DFT results

r2SCAN meta-GGA predicts that Ni2Rh (Cmcm) has a magnetic moment of 0.90 μB/atom.